Simulation summary

HfZrTi2Se8 (#35) by DFT (PBE) => lowest optical phonon at the zone centre (negative if imaginary) 22.99 cm⁻¹
Hf2SnGeO8 (#71), biaxially strained by -2.4% in the (001) plane by MACE-MPA-0 (machine-learned potential) => energy relative to the unstrained cell 23.92 meV/atom, mean in-plane stress, positive in tension -14.12 GPa
LiNb2O5 (#62) by DFT (PBEsol) (remark: doubtful: a missing or small moment may come from starting with too little spin, or none) => density of states within about 0.4 eV of the Fermi level 0.425 states/eV per atom
TiSiTe2 (#25), under 3 GPa by rev-vdW-DF2 => density of states at the Fermi level 0.527 states/eV per atom
MgCd3Zn2Te6 (#156), biaxially strained by +2% in the (0001) plane, cell otherwise fixed by PBE0@PBE => computed smallest direct gap 2.348 eV
MnCoPd3Ni3 (#115), uniaxially strained by -2% along [001] by DFT (PBEsol) => density of states within about 0.2 eV of the Fermi level 1.103 states/eV per atom, spin polarisation near the Fermi level -68.87 %, largest spin moment on one atom 3.679 μB, energy relative to the unstrained cell 2.337 meV/atom, uniaxial stress, positive in tension -2.990 GPa
Hf3TiO8 (P-4m2), at 12 GPa by GW (G₀W₀@PBE) => computed band gap 4.08 eV
MgCdCr3O8 (#186) by PBE+U => net magnetic moment 0.46 μB per atom